Relaxed structures from a DFT study of these cases:
- N on Si's site with added H near the interface of nitrided SiO2 on Si(001)
- N on Si's site near the interface of nitrided SiO2 on Si(001)

They can include metastable forms and reference structures, such as a clean host or a free molecule. Learned potentials proposed many of the starting structures, and made any amorphous part.

A periodic cell (H6N10O79Si168), relaxed in r2SCAN:
263
Lattice="12.1738 0 0 0 12.1738 0 0.1774 0.0424 29.7856" pbc="T T T"
O 0.772 5.737 0.147
O 4.87 9.803 0.189
O 7.222 2.551 0.318
Si 10.699 11.692 0.341
Si 1.617 0.256 0.379
Si 8.769 3.013 0.563
Si 4.058 5.333 0.583
Si 10.787 7.841 0.609
Si 6.367 10.334 0.623
Si 5.79 1.879 0.692
O 1.303 3.373 0.657
Si 8.509 6.956 0.74
Si 3.42 9.236 0.74
Si 0.092 6.296 1.575
Si 9.801 1.227 1.747
Si 1.422 2.172 1.766
Si 10.951 9.843 1.817
Si 8.623 4.92 1.897
Si 3.764 7.242 1.897
Si 7.369 8.611 1.905
Si 6.112 0.003 2.026
Si 4.878 3.622 1.951
Si 2.425 10.902 1.978
Si 11.654 1.799 3.119
Si 10.571 5.385 3.096
Si 8.043 0.58 3.239
Si 6.776 4.277 3.243
Si 1.846 6.691 3.153
Si 5.582 7.877 3.239
Si 3.086 2.926 3.278
Si 9.178 9.253 3.261
Si 0.602 10.266 3.259
Si 4.244 11.607 3.32
Si 9.863 7.273 4.433
Si 11.067 3.601 4.547
Si 2.423 4.815 4.54
Si 7.425 2.424 4.591
Si 6.165 6.075 4.615
Si 1.262 8.46 4.587
Si 4.923 9.715 4.561
Si 0.045 12.162 4.556
Si 3.698 1.207 4.722
Si 8.6 11.001 4.689
Si 4.283 5.456 5.89
Si 8.042 6.697 5.882
Si 11.604 7.851 5.896
Si 3.113 9.087 5.905
Si 6.729 10.355 5.95
Si 1.84 0.562 5.997
Si 5.583 1.83 5.965
Si 9.271 3.019 5.972
Si 0.645 4.182 5.985
Si 10.456 11.564 6.004
Si 4.925 3.666 7.283
Si 8.613 4.882 7.281
Si 0.057 6.058 7.284
Si 3.707 7.273 7.276
Si 7.397 8.522 7.271
Si 11.068 9.672 7.266
Si 2.471 10.866 7.275
Si 6.13 12.171 7.324
Si 9.885 1.195 7.413
Si 1.233 2.357 7.412
Si 7.97 0.628 8.646
Si 6.748 4.311 8.63
Si 1.893 6.65 8.641
Si 5.547 7.913 8.616
Si 9.223 9.159 8.628
Si 0.694 10.224 8.613
Si 4.269 11.553 8.634
Si 3.099 3.047 8.65
Si 10.412 5.515 8.656
Si 11.646 1.79 8.944
H 0.209 11.787 9.668
Si 3.547 1.183 9.975
Si 7.311 2.46 9.971
Si 2.507 4.871 10.028
Si 6.152 6.13 10.022
Si 9.805 7.351 10.025
Si 1.303 8.463 9.983
Si 4.949 9.751 9.983
Si 8.717 11.031 9.983
Si 10.997 3.737 10.067
N 12.093 0.481 10.311
Si 1.585 0.697 11.293
Si 5.429 1.845 11.284
Si 9.124 3.15 11.344
Si 6.811 10.396 11.307
Si 10.609 11.823 11.26
Si 0.659 4.358 11.403
Si 4.314 5.565 11.398
Si 7.972 6.76 11.392
Si 11.634 7.984 11.377
Si 3.088 9.156 11.358
Si 6.068 0.032 12.606
Si 9.827 1.349 12.638
Si 2.316 11.001 12.644
Si 1.253 2.514 12.729
Si 4.962 3.695 12.665
Si 7.35 8.601 12.727
Si 11.065 9.908 12.652
Si 8.56 4.931 12.759
Si 12.208 6.168 12.766
Si 3.705 7.401 12.812
Si 7.941 0.694 13.832
Si 3.168 3.084 14.005
Si 9.198 9.281 14.009
Si 4.203 11.605 13.953
Si 11.616 1.891 14.079
Si 6.743 4.285 14.104
Si 10.405 5.475 14.126
Si 1.829 6.782 14.145
Si 5.564 8.021 14.173
Si 0.606 10.399 14.188
Si 7.404 2.398 15.342
Si 9.795 7.384 15.327
Si 8.528 11.174 15.28
Si 3.737 1.251 15.352
Si 2.515 4.88 15.354
Si 12.172 0.097 15.525
Si 11.023 3.642 15.523
Si 6.152 6.09 15.481
Si 4.914 9.93 15.495
Si 1.171 8.567 15.593
Si 5.744 1.307 16.586
Si 10.101 0.045 16.689
Si 1.854 0.956 16.731
Si 9.348 2.456 16.675
Si 0.879 3.917 16.709
Si 4.161 5.864 16.72
Si 7.933 7.03 16.679
Si 6.605 11.249 16.654
Si 3.174 8.936 16.795
Si 11.372 8.109 16.878
O 3.697 7.402 17.019
O 7.219 8.525 16.991
H 10.79 9.478 16.953
O 1.39 2.449 17.27
H 5.557 1.862 17.954
O 0.743 4.937 17.97
O 2.316 12.195 18.002
O 8.989 3.25 18.11
O 4.21 5.206 18.217
N 9.944 11.374 18.233
N 7.164 10.832 18.326
N 3.003 9.534 18.438
O 0.405 10.515 18.383
Si 7.024 9.128 18.5
Si 1.944 10.838 18.817
Si 8.41 6.71 18.986
O 5.557 8.752 19.024
Si 8.45 11.69 19.081
Si 11.183 7.49 19.235
Si 11.181 10.606 19.2
O 8.172 1.118 19.282
O 8.125 8.303 19.382
Si 8.358 2.72 19.51
O 7.144 5.853 19.499
Si 0.837 5.255 19.55
Si 4.059 8.776 19.603
Si 3.797 5.631 19.735
N 9.94 6.226 19.663
O 0.417 6.822 19.738
O 6.884 3.311 19.892
O 3.684 7.234 19.939
N 10.95 9.043 20.041
O 2.336 5.011 20.098
O 11.872 4.363 20.28
O 1.958 11.072 20.416
O 11.313 11.725 20.389
Si 6.543 4.769 20.529
O 8.733 11.163 20.595
Si 10.354 4.816 20.696
O 4.947 4.979 20.673
N 9.378 3.317 20.794
O 4.039 9.656 20.969
Si 10.056 11.685 21.416
Si 2.903 10.601 21.643
Si 10.715 9.028 21.781
O 7.347 5.04 21.914
O 9.791 0.907 22.085
O 10.491 5.35 22.244
O 9.408 8.194 22.238
Si 9.291 2.415 22.308
O 3.464 11.955 22.317
O 10.454 10.508 22.422
O 12.019 8.484 22.577
O 2.146 9.717 22.751
O 7.829 2.253 23.036
O 5.843 0.503 23.097
O 10.376 3.014 23.33
Si 7.056 5.643 23.387
Si 10.997 4.488 23.528
O 5.462 5.492 23.48
Si 4.305 0.317 23.575
O 0.432 4.427 23.603
O 7.428 7.21 23.565
Si 0.933 9.105 23.607
Si 8.738 8.165 23.726
Si 6.987 1.23 23.994
O 2.908 5.222 24.009
O 3.855 1.771 24.171
O 8.381 9.647 24.307
O 7.818 4.762 24.515
O 7.934 0.08 24.571
Si 4.38 5.415 24.647
O 1.415 7.899 24.57
O 0.362 10.262 24.568
Si 1.578 4.627 24.716
H 9.672 7.534 24.652
O 4.155 11.389 24.754
O 10.39 5.028 24.921
O 10.288 11.432 25.103
O 6.189 1.953 25.249
Si 8.73 10.99 25.161
Si 4.631 2.451 25.455
O 4.663 4.074 25.514
O 4.529 6.783 25.497
O 1.878 3.283 25.557
Si 8.988 4.624 25.636
Si 11.663 10.9 25.754
O 1.102 5.646 25.854
Si 0.892 7.219 25.945
O 5.362 9.38 25.902
O 11.495 7.428 26.222
Si 4.362 10.644 26.158
O 9.062 3.126 26.25
Si 5.266 7.851 26.471
O 0.359 12.037 26.497
O 2.983 9.999 26.734
O 8.351 10.749 26.713
O 8.711 5.637 26.842
O 6.74 7.348 26.819
N 3.773 2.029 26.911
O 11.266 9.863 26.922
Si 2.288 2.917 27.084
O 1.691 7.78 27.218
O 9.217 8.18 27.266
Si 10.817 8.382 27.331
O 4.863 11.738 27.262
O 10.797 1.468 27.483
Si 8.152 6.989 27.495
Si 9.395 2.248 27.583
O 1.152 2.006 27.744
Si 2.865 8.723 27.74
Si 12.244 0.826 27.772
N 8.229 1.032 27.848
H 7.264 1.331 27.78
O 4.29 7.934 27.765
Si 4.208 0.83 28.062
O 2.345 4.226 28.063
Si 8.435 11.533 28.13
O 9.533 3.29 28.837
O 11.353 8.054 28.807
O 9.857 11.31 28.903
O 2.942 0.385 28.974
O 5.334 1.464 29.036
O 7.287 10.841 29.038
O 7.955 6.753 29.068
H 5.147 5.574 29.21
O 2.561 9.151 29.255
N 0.212 0.083 29.352
Si 2.112 4.663 29.625

A periodic cell (H6N10O79Si168, charge +1, net moment 1 μB), relaxed in r2SCAN:
263
Lattice="12.1738 0 0 0 12.1738 0 0.1774 0.0424 29.7856" pbc="T T T"
O 0.735 5.793 0.145
O 4.858 9.873 0.177
O 7.211 2.619 0.336
Si 10.696 11.74 0.337
Si 1.61 0.31 0.369
Si 8.763 3.072 0.57
Si 4.019 5.408 0.563
Si 10.751 7.91 0.602
Si 6.356 10.385 0.619
Si 5.777 1.931 0.674
O 1.279 3.44 0.664
Si 8.47 7.021 0.74
Si 3.41 9.304 0.722
Si 0.065 6.377 1.564
Si 9.788 1.277 1.742
Si 1.407 2.228 1.754
Si 10.934 9.9 1.823
Si 4.838 3.682 1.904
Si 8.607 4.996 1.902
Si 3.748 7.322 1.882
Si 7.329 8.666 1.932
Si 6.099 0.053 2.017
Si 2.412 10.959 1.973
Si 11.637 1.864 3.108
Si 10.555 5.491 3.112
Si 1.83 6.8 3.128
Si 8.025 0.636 3.229
Si 6.718 4.354 3.191
Si 3.07 2.987 3.265
Si 5.525 7.953 3.277
Si 9.157 9.311 3.261
Si 0.589 10.329 3.255
Si 4.229 11.662 3.312
Si 0.028 0.05 4.542
Si 7.351 2.502 4.519
Si 11.046 3.679 4.516
Si 2.431 4.923 4.471
Si 9.861 7.38 4.493
Si 6.134 6.127 4.609
Si 1.245 8.543 4.607
Si 4.856 9.797 4.619
Si 3.69 1.258 4.709
Si 8.575 11.046 4.681
Si 9.177 3.129 5.858
Si 0.654 4.342 5.883
Si 4.257 5.506 5.892
Si 8.014 6.745 5.875
Si 1.818 0.64 5.977
Si 5.57 1.874 5.96
Si 11.619 7.996 5.981
Si 3.03 9.18 6.002
Si 6.714 10.396 5.952
Si 10.432 11.64 5.981
Si 9.752 1.31 7.244
Si 6.147 0.035 7.319
Si 1.272 2.534 7.251
Si 4.901 3.697 7.288
Si 8.581 4.928 7.263
Si 12.215 6.137 7.287
Si 3.685 7.32 7.293
Si 7.366 8.547 7.262
Si 11.043 9.845 7.398
Si 2.408 11.018 7.404
Si 11.519 2.157 8.467
Si 7.994 0.638 8.649
Si 6.741 4.312 8.626
Si 10.383 5.57 8.633
Si 5.543 7.91 8.627
Si 9.177 9.159 8.64
Si 3.073 3.069 8.656
Si 1.868 6.714 8.655
Si 4.317 11.572 8.652
Si 0.648 10.415 8.921
H 12.103 0.42 9.663
Si 3.568 1.171 9.977
Si 7.316 2.451 9.964
Si 10.977 3.778 10.012
Si 2.494 4.899 10.036
Si 6.151 6.114 10.028
Si 9.789 7.359 10.032
Si 4.958 9.735 9.998
Si 8.707 11 9.99
Si 1.294 8.487 10.103
N 0.196 11.777 10.274
Si 1.708 0.383 11.299
Si 5.456 1.802 11.291
Si 9.168 3.062 11.312
Si 6.822 10.343 11.328
Si 10.691 11.504 11.274
Si 0.668 4.247 11.371
Si 4.33 5.51 11.408
Si 7.983 6.699 11.399
Si 11.623 7.868 11.431
Si 3.154 9.075 11.419
Si 9.949 1.211 12.533
Si 1.248 2.328 12.628
Si 6.102 12.155 12.616
Si 4.978 3.634 12.67
Si 8.593 4.843 12.744
Si 7.362 8.53 12.746
Si 12.228 6.032 12.781
Si 11.061 9.722 12.773
Si 2.426 10.857 12.764
Si 3.737 7.305 12.852
Si 8.035 0.599 13.771
Si 3.158 2.973 13.949
Si 4.285 11.53 14.021
Si 11.652 1.785 14.055
Si 6.776 4.213 14.096
Si 10.416 5.382 14.139
Si 9.182 9.163 14.086
Si 1.84 6.689 14.157
Si 5.592 7.943 14.206
Si 0.639 10.297 14.236
Si 7.473 2.31 15.286
Si 2.529 4.771 15.336
Si 8.552 11.107 15.286
Si 3.765 1.196 15.359
Si 9.804 7.269 15.373
Si 11.057 3.54 15.501
Si 6.185 6.003 15.499
Si 4.962 9.847 15.545
Si 12.203 12.189 15.535
Si 1.191 8.465 15.625
Si 5.796 1.262 16.554
Si 1.886 0.884 16.74
Si 9.38 2.381 16.67
Si 0.899 3.834 16.713
Si 4.183 5.764 16.715
Si 7.943 6.948 16.724
Si 6.633 11.197 16.669
Si 10.129 12.148 16.694
Si 3.197 8.845 16.814
Si 11.383 8.042 16.898
H 10.809 9.416 16.925
O 3.718 7.306 17
O 7.247 8.459 17.003
O 1.41 2.369 17.281
H 5.657 1.87 17.905
O 0.751 4.866 17.961
O 2.357 12.11 17.993
O 9.01 3.193 18.089
O 4.222 5.121 18.215
N 9.969 11.314 18.236
N 7.195 10.784 18.329
N 3.015 9.447 18.449
O 0.423 10.459 18.38
Si 7.046 9.08 18.509
Si 1.967 10.763 18.819
Si 8.419 6.668 19.025
O 5.575 8.712 19.025
Si 8.479 11.645 19.089
Si 11.208 10.561 19.213
O 8.201 1.073 19.272
Si 11.199 7.449 19.253
O 8.146 8.266 19.4
Si 8.383 2.677 19.502
Si 0.85 5.202 19.542
O 7.151 5.823 19.546
Si 4.082 8.712 19.621
Si 3.815 5.559 19.735
N 9.957 6.189 19.673
O 0.439 6.771 19.723
O 6.91 3.268 19.882
O 3.727 7.163 19.939
O 2.347 4.954 20.087
N 10.978 9.003 20.057
O 11.884 4.322 20.283
O 1.977 11.011 20.413
O 11.336 11.694 20.387
Si 6.554 4.711 20.55
O 8.761 11.128 20.603
Si 10.369 4.778 20.7
O 4.955 4.896 20.676
N 9.395 3.283 20.788
O 4.053 9.6 20.98
Si 10.082 11.662 21.422
Si 2.926 10.565 21.647
Si 10.741 9.004 21.798
O 7.338 4.979 21.945
O 9.806 0.885 22.085
O 10.487 5.327 22.241
Si 9.302 2.391 22.311
O 9.432 8.178 22.252
O 3.479 11.935 22.296
O 10.484 10.489 22.429
O 12.045 8.467 22.596
O 2.171 9.701 22.771
O 7.838 2.241 23.031
O 5.837 0.515 23.082
O 10.377 2.999 23.338
Si 7.038 5.645 23.391
Si 10.981 4.48 23.538
O 5.439 5.539 23.467
O 7.431 7.21 23.54
Si 4.3 0.322 23.558
O 0.415 4.438 23.616
Si 0.948 9.111 23.626
Si 8.74 8.16 23.73
Si 6.978 1.232 23.987
O 2.886 5.252 24.006
O 3.842 1.775 24.155
O 8.391 9.646 24.311
O 7.774 4.78 24.549
O 7.911 0.075 24.57
Si 4.362 5.44 24.638
O 1.42 7.923 24.611
O 0.368 10.29 24.557
Si 1.565 4.649 24.721
H 9.655 7.523 24.671
O 4.148 11.403 24.745
O 10.358 5.034 24.918
O 10.283 11.457 25.082
O 6.177 1.962 25.235
Si 8.729 10.998 25.155
Si 4.619 2.466 25.433
O 4.653 4.088 25.485
O 4.504 6.796 25.509
O 1.876 3.304 25.556
Si 8.96 4.645 25.65
Si 11.658 10.929 25.734
O 1.088 5.658 25.868
O 5.349 9.397 25.9
Si 0.883 7.23 25.972
Si 4.347 10.661 26.149
O 11.485 7.438 26.242
O 9.037 3.148 26.264
Si 5.248 7.87 26.47
O 0.344 12.067 26.491
O 2.964 10.013 26.717
O 8.36 10.775 26.714
O 6.725 7.362 26.808
N 3.77 2.058 26.903
O 8.705 5.659 26.863
O 11.254 9.889 26.897
Si 2.286 2.945 27.082
O 1.677 7.787 27.252
O 9.2 8.209 27.259
Si 10.798 8.416 27.322
O 4.844 11.754 27.257
O 10.791 1.507 27.492
Si 8.135 7.019 27.492
Si 9.385 2.28 27.595
O 1.152 2.031 27.745
Si 2.851 8.75 27.738
Si 12.237 0.858 27.762
H 7.26 1.352 27.778
O 4.279 7.966 27.772
N 8.225 1.061 27.87
Si 4.208 0.859 28.05
O 2.33 4.256 28.064
Si 8.439 11.56 28.127
O 9.527 3.33 28.845
O 11.326 8.122 28.81
O 9.861 11.342 28.904
O 2.948 0.43 28.982
O 5.347 1.489 29.018
O 7.299 10.861 29.042
O 7.923 6.814 29.071
H 5.114 5.65 29.196
O 2.549 9.21 29.246
N 0.208 0.123 29.351
Si 2.079 4.723 29.612

A periodic cell (H6N10O79Si168, charge +1, net moment 1 μB), relaxed in r2SCAN:
263
Lattice="12.1738 0 0 0 12.1738 0 0.1774 0.0424 29.7856" pbc="T T T"
O 0.77 5.749 0.147
O 4.868 9.808 0.191
O 7.22 2.562 0.325
Si 10.698 11.699 0.333
Si 1.614 0.263 0.369
Si 8.769 3.021 0.558
Si 4.055 5.343 0.575
Si 10.781 7.848 0.601
Si 6.365 10.341 0.617
Si 5.787 1.886 0.684
O 1.297 3.391 0.665
Si 8.503 6.962 0.733
Si 3.417 9.241 0.732
Si 0.09 6.307 1.569
Si 9.8 1.233 1.741
Si 1.422 2.18 1.757
Si 10.947 9.849 1.81
Si 4.876 3.632 1.941
Si 8.622 4.928 1.895
Si 3.761 7.249 1.894
Si 7.365 8.619 1.901
Si 6.109 0.01 2.021
Si 2.422 10.909 1.97
Si 11.651 1.809 3.11
Si 10.571 5.393 3.093
Si 1.845 6.698 3.149
Si 8.04 0.59 3.23
Si 6.773 4.284 3.235
Si 5.578 7.883 3.237
Si 0.6 10.272 3.248
Si 3.086 2.936 3.27
Si 9.175 9.259 3.255
Si 4.24 11.615 3.311
Si 9.854 7.28 4.429
Si 11.065 3.607 4.542
Si 2.424 4.823 4.535
Si 0.043 12.169 4.539
Si 7.421 2.431 4.583
Si 6.163 6.08 4.61
Si 1.26 8.469 4.58
Si 4.924 9.728 4.557
Si 3.704 1.219 4.71
Si 8.591 11.007 4.677
Si 4.282 5.461 5.886
Si 8.039 6.698 5.881
Si 11.608 7.846 5.888
Si 3.113 9.082 5.899
Si 6.729 10.36 5.949
Si 1.833 0.587 5.974
Si 5.583 1.839 5.961
Si 9.265 3.029 5.962
Si 0.644 4.192 5.976
Si 10.449 11.586 5.982
Si 11.008 9.678 7.24
Si 2.518 10.913 7.25
Si 4.927 3.673 7.281
Si 8.609 4.883 7.279
Si 0.052 6.059 7.286
Si 3.711 7.277 7.278
Si 7.39 8.522 7.266
Si 6.136 12.18 7.318
Si 9.873 1.201 7.402
Si 1.241 2.371 7.403
Si 0.76 10.042 8.472
Si 7.971 0.629 8.648
Si 3.102 3.059 8.649
Si 6.749 4.311 8.631
Si 1.893 6.651 8.634
Si 5.549 7.91 8.62
Si 9.205 9.143 8.644
Si 4.292 11.564 8.65
Si 10.412 5.499 8.655
Si 11.646 1.784 8.916
H 0.22 11.782 9.649
Si 3.561 1.197 9.976
Si 7.314 2.46 9.972
Si 2.508 4.876 10.037
Si 6.153 6.127 10.026
Si 9.802 7.331 10.029
Si 1.311 8.44 10.044
Si 4.956 9.748 9.986
Si 8.704 11.024 9.984
Si 11.001 3.721 10.073
N 12.113 0.414 10.269
Si 1.612 0.679 11.298
Si 5.44 1.846 11.293
Si 9.125 3.143 11.347
Si 6.809 10.39 11.32
Si 10.6 11.795 11.266
Si 0.661 4.35 11.406
Si 4.319 5.564 11.405
Si 7.97 6.752 11.4
Si 11.613 7.969 11.397
Si 3.111 9.159 11.38
Si 6.071 0.029 12.614
Si 9.838 1.343 12.637
Si 1.251 2.503 12.728
Si 4.966 3.693 12.672
Si 7.35 8.593 12.736
Si 11.063 9.893 12.674
Si 2.325 10.991 12.667
Si 8.563 4.923 12.766
Si 12.209 6.154 12.78
Si 3.71 7.392 12.827
Si 7.95 0.681 13.833
Si 3.17 3.074 14.005
Si 9.192 9.271 14.025
Si 4.213 11.603 13.969
Si 11.62 1.881 14.085
Si 6.747 4.28 14.112
Si 10.403 5.467 14.136
Si 1.829 6.776 14.154
Si 5.568 8.015 14.187
Si 0.608 10.391 14.202
Si 7.413 2.39 15.341
Si 9.797 7.376 15.339
Si 8.529 11.169 15.29
Si 3.739 1.248 15.361
Si 2.516 4.87 15.356
Si 12.174 0.091 15.535
Si 11.025 3.634 15.528
Si 6.157 6.083 15.493
Si 4.918 9.924 15.508
Si 1.17 8.559 15.604
Si 5.75 1.306 16.59
Si 10.102 0.039 16.699
Si 1.856 0.951 16.741
Si 9.351 2.451 16.683
Si 0.881 3.912 16.716
Si 4.163 5.854 16.726
Si 7.935 7.027 16.693
Si 6.606 11.247 16.665
Si 3.173 8.929 16.804
Si 11.372 8.107 16.889
H 10.791 9.477 16.945
O 3.695 7.394 17.009
O 7.221 8.524 16.993
O 1.391 2.443 17.273
H 5.568 1.874 17.952
O 0.748 4.939 17.969
O 2.32 12.186 18.004
O 8.988 3.249 18.109
O 4.205 5.199 18.22
N 9.943 11.367 18.236
N 7.164 10.83 18.33
N 2.999 9.527 18.442
O 0.402 10.514 18.384
Si 7.022 9.126 18.506
Si 1.942 10.832 18.824
Si 8.408 6.709 19
O 5.552 8.749 19.019
Si 8.45 11.689 19.089
Si 11.182 7.489 19.247
Si 11.182 10.605 19.21
O 8.172 1.117 19.276
O 8.122 8.303 19.389
Si 8.357 2.719 19.513
O 7.14 5.85 19.498
Si 0.836 5.253 19.553
Si 4.058 8.771 19.611
Si 3.795 5.626 19.741
N 9.94 6.227 19.667
O 0.418 6.82 19.738
O 6.883 3.309 19.891
O 3.684 7.229 19.939
N 10.95 9.042 20.047
O 2.334 5.006 20.1
O 11.869 4.36 20.273
O 1.956 11.067 20.419
O 11.311 11.727 20.392
Si 6.542 4.766 20.533
O 8.733 11.163 20.6
Si 10.353 4.813 20.699
O 4.947 4.974 20.676
N 9.377 3.316 20.795
O 4.04 9.656 20.971
Si 10.056 11.687 21.423
Si 2.904 10.601 21.648
Si 10.715 9.028 21.79
O 7.348 5.042 21.914
O 9.787 0.909 22.088
O 10.493 5.35 22.243
O 9.408 8.194 22.242
Si 9.288 2.417 22.313
O 3.464 11.958 22.316
O 10.455 10.509 22.427
O 12.021 8.484 22.58
O 2.148 9.717 22.755
O 7.825 2.258 23.036
O 5.842 0.505 23.098
O 10.371 3.017 23.333
Si 7.053 5.646 23.387
Si 10.997 4.489 23.53
O 5.46 5.489 23.478
Si 4.303 0.322 23.574
O 0.431 4.426 23.601
O 7.42 7.215 23.562
Si 0.936 9.104 23.61
Si 8.73 8.168 23.727
Si 6.984 1.234 23.994
O 2.906 5.222 24.009
O 3.854 1.776 24.169
O 8.377 9.652 24.305
O 7.818 4.77 24.516
O 7.935 0.087 24.572
Si 4.378 5.416 24.646
O 1.418 7.898 24.572
O 0.363 10.261 24.571
Si 1.576 4.628 24.715
H 9.659 7.535 24.659
O 4.149 11.395 24.755
O 10.392 5.034 24.922
O 10.287 11.433 25.103
Si 8.728 10.993 25.158
O 6.188 1.955 25.252
Si 4.63 2.456 25.453
O 4.66 4.078 25.518
O 4.528 6.785 25.495
O 1.874 3.283 25.558
Si 8.988 4.631 25.635
Si 11.663 10.903 25.752
O 1.097 5.645 25.855
Si 0.891 7.218 25.944
O 5.359 9.383 25.9
O 9.062 3.132 26.248
O 11.495 7.434 26.22
Si 4.359 10.646 26.154
Si 5.265 7.854 26.466
O 0.358 12.042 26.495
O 2.98 10.001 26.734
O 8.347 10.752 26.711
O 8.714 5.641 26.845
O 6.74 7.353 26.817
N 3.772 2.032 26.91
O 11.267 9.87 26.927
Si 2.288 2.919 27.082
O 1.69 7.777 27.219
O 9.217 8.186 27.273
Si 10.817 8.388 27.327
O 4.863 11.738 27.262
O 10.798 1.476 27.488
Si 8.151 6.994 27.492
Si 9.394 2.255 27.578
H 7.265 1.332 27.737
Si 2.863 8.723 27.735
Si 12.244 0.832 27.766
N 8.229 1.04 27.846
O 1.155 2.008 27.752
O 4.29 7.937 27.764
Si 4.208 0.832 28.056
O 2.343 4.229 28.063
Si 8.433 11.54 28.123
O 9.532 3.297 28.835
O 11.355 8.06 28.805
O 9.852 11.317 28.904
O 2.945 0.384 28.975
O 5.332 1.466 29.035
O 7.287 10.849 29.038
O 7.948 6.757 29.067
H 5.149 5.59 29.208
O 2.559 9.151 29.253
N 0.211 0.086 29.35
Si 2.108 4.673 29.618
